Calculated properties

Ti6Si2C in P-62m by LDA → N(E) within ~0.2 eV of E_F 0.384 states/eV per atom
lanthanum platinum gallium germanide (LaPt2GaGe) in I4mm by r2SCAN+SOC → N(E) within ~0.2 eV of E_F 0.679 states/eV per atom
Ir-Cu compound IrCu3 in Pmmm by WC → N(E) within ~0.2 eV of E_F 0.699 states/eV per atom, average Fermi velocity 4.516 10⁵ m/s
Y-Ru-In compound Y4Ru3In in P4/mmm, in the unit cell of Sc4Ru3In by PBEsol → N(E) within ~0.2 eV of E_F 0.532 states/eV per atom
LaRu2SiAs in I4mm, +1% biaxial strain in the (001) plane by HISS → N(E) within ~0.2 eV of E_F 0.302 states/eV per atom, strain energy per atom 3.858 meV/atom, avg. in-plane stress (+ = tension) 3.475 GPa
V4N3 in I4/mmm by PBEsol → N(E) within ~0.2 eV of E_F 0.649 states/eV per atom
molybdenum silicide (MoSi) in P4/nmm by PBEsol → N(E) within ~0.2 eV of E_F 0.354 states/eV per atom, average Fermi velocity 4.349 10⁵ m/s, intraband plasma frequency ω_p (isotropic average) 3.756 eV, Drude ħω_p (ab-plane component) 3.881 eV, c-axis unscreened plasma energy 3.495 eV, orientation-averaged ρλ product 17.98 10⁻¹⁶ Ω m²
PtSnTe3S in P3m1 by rVV10 → N(E) within ~0.2 eV of E_F 0.519 states/eV per atom
Li-Au-Sn compound LiAu2Sn in Fm-3m by WC → N(E) within ~0.2 eV of E_F 0.287 states/eV per atom
HfVCN in P-6m2 by HSE06 (remark: doubtful: the average over energy may be far from the value at the Fermi level itself, and can even change the other way) → N(E) within ~0.2 eV of E_F 0.131 states/eV per atom
Z-phase TaCrN in P4/nmm by PBEsol → N(E) within ~0.2 eV of E_F 0.343 states/eV per atom, polycrystalline shear modulus in the Voigt-Reuss-Hill approximation 188.6 GPa, modulus of elasticity (Hill average) 473.9 GPa, c11 616.9 GPa, c12 270.1 GPa, c13 152.6 GPa
CrB-type WB, under uniaxial strain of -1.2% in the [010] direction by r²SCAN → N(E) within ~0.2 eV of E_F 0.363 states/eV per atom, average Fermi velocity 7.130 10⁵ m/s, strain energy per atom 1.946 meV/atom, uniaxial stress σ (positive in tension) -5.230 GPa
Ta-Nb-Ir compound Ta2NbIr in P4/mmm by r2SCAN+SOC → N(E) within ~0.2 eV of E_F 0.627 states/eV per atom, average Fermi velocity 4.166 10⁵ m/s
Nb-Pd compound Nb3Pd2 in I4/mmm, (001) biaxial strain, ε_∥ = +3%, ε_⊥ = 0 by optB88-vdW → N(E) within ~0.2 eV of E_F 0.882 states/eV per atom
Zr-Sn compound Zr3Sn in Pm-3m by PBEsol → N(E) within ~0.2 eV of E_F 1.262 states/eV per atom, average Fermi velocity 3.111 10⁵ m/s
hafnium ruthenium boride (HfRu2B2) in I4/mmm, under 8 GPa by r²SCAN → N(E) within ~0.2 eV of E_F 0.555 states/eV per atom
Nb-Ru-Rh-Al compound NbRu2RhAl2 in P4mm by WC → N(E) within ~0.2 eV of E_F 0.495 states/eV per atom
In-Zn compound In5Zn in C2/m by HSE12s (remark: doubtful: it relaxed to a cell whose proportions differ from the given one's by over 8%) → N(E) within ~0.2 eV of E_F 0.347 states/eV per atom
zirconium niobium copper silicide (ZrNbCu2Si4) in P4mm by r²SCAN → N(E) within ~0.2 eV of E_F 0.186 states/eV per atom
TaZn2Si in P4/mmm by LDA → N(E) within ~0.2 eV of E_F 0.472 states/eV per atom, average Fermi velocity 5.918 10⁵ m/s
L12 CrNi3 by rVV10 → N(E) within ~0.2 eV of E_F 1.221 states/eV per atom, average Fermi velocity 1.851 10⁵ m/s, spin polarization P close to the Fermi level 71.73 %, highest spin moment of any atom 2.106 μB
CsCl-type FeSi by rSCAN (remark: doubtful) → N(E) within ~0.2 eV of E_F 0.233 states/eV per atom
MgAu5As in P4/mmm by MN15-L (remark: doubtful) → N(E) within ~0.2 eV of E_F 0.297 states/eV per atom
In-Zn compound In7Zn2 in P-31m, in the unit cell of In7Pb2 by MS-PBEl (remark: doubtful) → N(E) within ~0.2 eV of E_F 0.548 states/eV per atom